We ran PET-OMat-S (machine-learned potential) on TaNbGa6 (space group Cmme, No. 67) (2/2 superlattice) and found that its arithmetic mean of the Voigt and Reuss shear moduli is 77.30 GPa and its VRH-averaged elastic modulus E is 192.1 GPa.
We ran PET-OMat-S (machine-learned potential) on Sn2Pb2S2SeTe (space group Pm, No. 6) (2/2 superlattice) and found that its arithmetic mean of the Voigt and Reuss shear moduli is 11.53 GPa, its VRH-averaged elastic modulus E is 30.28 GPa, its maximum phonon frequency at Γ (simulation cell) is 226.8 1/cm, its Hill-averaged Poisson ratio is 0.313, its speed of sound (longitudinal, polycrystalline) is 2.598 km s⁻¹ and its isotropic aggregate VS is 1.356 km s⁻¹.
When Cs4PdPtC4 (space group P-3m1, No. 164) (1/1 superlattice) is calculated with PET-MAD-S 1.6 (machine-learned potential), the arithmetic mean of the Voigt and Reuss shear moduli is 11.58 GPa, the VRH-averaged elastic modulus E is 31.17 GPa, the c11 is 35.36 GPa, the c12 is 19.02 GPa, the c13 is 10.49 GPa and the c33 is 223.0 GPa.
We ran PET-OMAD-S (machine-learned potential) on Zr2MoWGe4Si4 (space group Pmm2, No. 25) (1/1 superlattice) and found that its arithmetic mean of the Voigt and Reuss shear moduli is 90.14 GPa, its VRH-averaged elastic modulus E is 225.5 GPa, its Hill-averaged Poisson ratio is 0.251, its speed of sound (longitudinal, polycrystalline) is 5.908 km s⁻¹, its isotropic aggregate VS is 3.407 km s⁻¹ and its Debye temperature (elastic) is 452.5 K.
We ran MACE-MPA-0 (machine-learned potential) on Pd2CoNiGe2Si2 (space group Pm, No. 6) (1/1 superlattice) and found that its arithmetic mean of the Voigt and Reuss shear moduli is 58.06 GPa, its VRH-averaged elastic modulus E is 153.8 GPa and its maximum phonon frequency at Γ (simulation cell) is 350.5 1/cm.
When NaAgO (space group Pmmm) (1 + 1 superlattice) is calculated with MACE-MPA-0+D3(BJ) (machine-learned potential), the arithmetic mean of the Voigt and Reuss shear moduli is 33.22 GPa, the VRH-averaged elastic modulus E is 81.00 GPa, the maximum phonon frequency at Γ (simulation cell) is 532.6 1/cm, the Hill-averaged Poisson ratio is 0.219, the speed of sound (longitudinal, polycrystalline) is 4.189 km s⁻¹ and the isotropic aggregate VS is 2.513 km s⁻¹.
When Ti2Nb2Si3Pd (space group Pmmm, No. 47) is calculated with PET-OMAD-S (machine-learned potential), the arithmetic mean of the Voigt and Reuss shear moduli is 61.02 GPa, the VRH-averaged elastic modulus E is 162.8 GPa, the maximum phonon frequency at Γ (simulation cell) is 394.3 1/cm, the Hill-averaged Poisson ratio is 0.334, the speed of sound (longitudinal, polycrystalline) is 6.079 km s⁻¹ and the isotropic aggregate VS is 3.033 km s⁻¹.
When BaSrF4 (space group P4/nmm, No. 129) (2/2 superlattice) is calculated with PET-MAD-S 1.6+D3(BJ) (machine-learned potential), the arithmetic mean of the Voigt and Reuss shear moduli is 31.43 GPa and the VRH-averaged elastic modulus E is 81.71 GPa.
When Ga3AlN2SbP (space group Cm, No. 8) (1/1 superlattice) is calculated with MACE-MPA-0 (machine-learned potential), the arithmetic mean of the Voigt and Reuss shear moduli is 23.06 GPa, the VRH-averaged elastic modulus E is 59.39 GPa, the maximum phonon frequency at Γ (simulation cell) is 690.9 1/cm, the Hill-averaged Poisson ratio is 0.288, the speed of sound (longitudinal, polycrystalline) is 4.056 km s⁻¹ and the isotropic aggregate VS is 2.213 km s⁻¹.
We ran PET-OMAD-S (machine-learned potential) on ScGaAlBP4 (space group P1) (2 + 2 superlattice) and found that its arithmetic mean of the Voigt and Reuss shear moduli is 28.08 GPa, its VRH-averaged elastic modulus E is 75.25 GPa, its Hill-averaged Poisson ratio is 0.340, its speed of sound (longitudinal, polycrystalline) is 6.152 km s⁻¹, its isotropic aggregate VS is 3.029 km s⁻¹ and its Debye temperature (elastic) is 381.2 K.
We ran SevenNet-0 (machine-learned potential) on Fe2CoPt3Rh2 (space group Pmm2) and found that its arithmetic mean of the Voigt and Reuss shear moduli is 67.52 GPa, its VRH-averaged elastic modulus E is 182.4 GPa and its maximum phonon frequency at Γ (simulation cell) is 207.0 1/cm.
We ran MEAM (force field) on MnFe2Co (space group P-6m2, No. 187) and found that its arithmetic mean of the Voigt and Reuss shear moduli is 52.07 GPa, its VRH-averaged elastic modulus E is 142.3 GPa, its c11 is 249.7 GPa, its c12 is 146.4 GPa, its c13 is 127.7 GPa and its c33 is 296.9 GPa.
When VGeO4 (space group P-42_1m, No. 113) (2/2 superlattice) is calculated with SevenNet-0 (machine-learned potential), the arithmetic mean of the Voigt and Reuss shear moduli is 79.44 GPa, the VRH-averaged elastic modulus E is 211.7 GPa, the Hill-averaged Poisson ratio is 0.332, the speed of sound (longitudinal, polycrystalline) is 7.825 km s⁻¹, the isotropic aggregate VS is 3.921 km s⁻¹ and the Debye temperature (elastic) is 606.8 K.
We ran PET-OMat-S (machine-learned potential) on MnCoAs (space group F-43m, No. 216) and found that its arithmetic mean of the Voigt and Reuss shear moduli is 52.35 GPa, its VRH-averaged elastic modulus E is 139.4 GPa, its c11 is 196.2 GPa, its c12 is 108.0 GPa, its c44 is 58.71 GPa and its maximum phonon frequency at Γ (simulation cell) is 264.7 1/cm.
When Ni3Sn2BiSb (space group Pm) (2 + 2 superlattice) is calculated with PET-OMat-S (machine-learned potential), the arithmetic mean of the Voigt and Reuss shear moduli is 36.81 GPa, the VRH-averaged elastic modulus E is 97.24 GPa, the Hill-averaged Poisson ratio is 0.321, the speed of sound (longitudinal, polycrystalline) is 3.887 km s⁻¹, the isotropic aggregate VS is 1.996 km s⁻¹ and the Debye temperature (elastic) is 249.0 K.
When Ta2SnPbS4 (space group P-3m1, No. 164) (1/1 superlattice) is calculated with PET-MAD-S 1.6 (machine-learned potential), the arithmetic mean of the Voigt and Reuss shear moduli is 26.11 GPa, the VRH-averaged elastic modulus E is 69.45 GPa, the maximum phonon frequency at Γ (simulation cell) is 378.1 1/cm and the Hill-averaged Poisson ratio is 0.330.
We ran PET-OMat-S (machine-learned potential) on CdHgZn2Se2Te2 (space group Pc, No. 7) (2/2 superlattice) and found that its arithmetic mean of the Voigt and Reuss shear moduli is 17.99 GPa, its VRH-averaged elastic modulus E is 47.21 GPa, its Hill-averaged Poisson ratio is 0.312, its speed of sound (longitudinal, polycrystalline) is 3.328 km s⁻¹, its isotropic aggregate VS is 1.738 km s⁻¹ and its Debye temperature (elastic) is 186.6 K.
We ran PET-OMAD-S (machine-learned potential) on W6ReMo (space group P2/m, No. 10) (1/1 superlattice) and found that its arithmetic mean of the Voigt and Reuss shear moduli is 112.0 GPa and its VRH-averaged elastic modulus E is 298.8 GPa.
When Pt2NiPdSi4 (space group Pm, No. 6) (1/1 superlattice) is calculated with MACE-MPA-0 (machine-learned potential), the arithmetic mean of the Voigt and Reuss shear moduli is 68.28 GPa, the VRH-averaged elastic modulus E is 180.5 GPa and the maximum phonon frequency at Γ (simulation cell) is 386.7 1/cm.
We ran EAM (force field) on Pd2Fe2CoPtNi2 (space group Pmmm) (1 + 1 superlattice) and found that its arithmetic mean of the Voigt and Reuss shear moduli is 52.71 GPa and its VRH-averaged elastic modulus E is 143.3 GPa.
When Ru2NiPtGeSi3 (space group Pm) (1 + 1 superlattice) is calculated with MACE-MPA-0 (machine-learned potential), the arithmetic mean of the Voigt and Reuss shear moduli is 78.83 GPa, the VRH-averaged elastic modulus E is 204.8 GPa, the maximum phonon frequency at Γ (simulation cell) is 364.3 1/cm, the Hill-averaged Poisson ratio is 0.299, the speed of sound (longitudinal, polycrystalline) is 5.521 km s⁻¹ and the isotropic aggregate VS is 2.958 km s⁻¹.
When ThNBr (space group P4/nmm, No. 129) is calculated with r2SCAN meta-GGA, the arithmetic mean of the Voigt and Reuss shear moduli is 28.42 GPa, the VRH-averaged elastic modulus E is 67.50 GPa, the c11 is 163.7 GPa, the c12 is 48.47 GPa, the c13 is 24.83 GPa and the c33 is 13.99 GPa.
When AlInGa2N2As2 (space group Pc, No. 7) (2/2 superlattice) is calculated with MACE-MPA-0 (machine-learned potential), the arithmetic mean of the Voigt and Reuss shear moduli is 33.26 GPa and the VRH-averaged elastic modulus E is 87.00 GPa.
When TaTiNb2C2 (space group P3m1) (1 + 1 superlattice) is calculated with PET-OMat-S (machine-learned potential), the arithmetic mean of the Voigt and Reuss shear moduli is 79.64 GPa, the VRH-averaged elastic modulus E is 210.2 GPa, the c11 is 374.1 GPa, the c12 is 103.3 GPa, the c13 is 105.4 GPa and the c33 is 370.8 GPa.
We ran DFT (PBEsol) on PtAs2 (space group C2/c, No. 15) and found that its arithmetic mean of the Voigt and Reuss shear moduli is 52.75 GPa, its VRH-averaged elastic modulus E is 135.3 GPa, its maximum phonon frequency at Γ (simulation cell) is 290.3 1/cm, its Hill-averaged Poisson ratio is 0.282, its speed of sound (longitudinal, polycrystalline) is 4.223 km s⁻¹ and its isotropic aggregate VS is 2.326 km s⁻¹.
We ran MACE-MPA-0 (machine-learned potential) on Zr2CSe MAX phase and found that its arithmetic mean of the Voigt and Reuss shear moduli is 88.33 GPa, its VRH-averaged elastic modulus E is 221.7 GPa, its c11 is 271.1 GPa, its c12 is 86.43 GPa, its c13 is 99.56 GPa and its c33 is 243.9 GPa.
When HfZrS2Se2 (space group P3m1, No. 156) (1/1 superlattice) is calculated with PET-MAD-S 1.6+D3(BJ) (machine-learned potential), the arithmetic mean of the Voigt and Reuss shear moduli is 22.00 GPa, the VRH-averaged elastic modulus E is 54.39 GPa, the c11 is 127.1 GPa, the c12 is 24.36 GPa, the c13 is 9.82 GPa and the c33 is 33.15 GPa.
When NbSbTe8 (space group P422, No. 89) (1/1 superlattice) is calculated with PET-OMat-S (machine-learned potential), the arithmetic mean of the Voigt and Reuss shear moduli is 9.43 GPa, the VRH-averaged elastic modulus E is 24.15 GPa and the maximum phonon frequency at Γ (simulation cell) is 188.6 1/cm.
When Pb2GeSi (space group P-4m2, No. 115) is calculated with SevenNet-0 (machine-learned potential), the arithmetic mean of the Voigt and Reuss shear moduli is 8.78 GPa, the VRH-averaged elastic modulus E is 24.67 GPa, the c11 is 56.08 GPa, the c12 is 35.61 GPa, the c13 is 37.06 GPa and the c33 is 54.19 GPa.
We ran EAM (force field) on PtAg4 (space group R-3m) and found that its arithmetic mean of the Voigt and Reuss shear moduli is 38.40 GPa, its VRH-averaged elastic modulus E is 104.3 GPa, its c11 is 207.7 GPa, its c12 is 108.6 GPa, its c13 is 80.40 GPa and its c33 is 162.6 GPa.
When diamond cubic Si (space group Fd-3m) is calculated with DFT (PBEsol), the arithmetic mean of the Voigt and Reuss shear moduli is 61.61 GPa, the VRH-averaged elastic modulus E is 151.6 GPa, the c11 is 156.4 GPa, the c12 is 62.37 GPa and the c44 is 73.82 GPa. Experiment gives it a shear modulus of 64.1 GPa, a Young's modulus of 160 GPa (300 K, nominal value), a C11 of 166 GPa (single crystal, 300 K), a C12 of 63 GPa (single crystal) and a C44 of 79 GPa (298 K).
We ran SevenNet-l3i5 (machine-learned potential) on TiCrNi2Sb2 (space group R3m, No. 160) and found that its arithmetic mean of the Voigt and Reuss shear moduli is 46.67 GPa, its VRH-averaged elastic modulus E is 124.6 GPa, its c11 is 184.7 GPa, its c12 is 93.62 GPa, its c13 is 98.91 GPa and its c33 is 180.4 GPa.